Simulation summary

1. the reaction HCOOH* + F* → HCOO* + HF* on Mo(111): rev-vdW-DF2 O-H separation at the saddle point for the dissociating bond 1.21 Å, r(H···F) of the newly forming bond in the transition structure 1.17 Å, magnitude of the imaginary vibrational wavenumber at the saddle point, slab kept rigid 282 cm^-1, net Bader charge of the adsorbate at the transition state -1.03 e, ZPE(TS) − ZPE(reactant state) -0.06 eV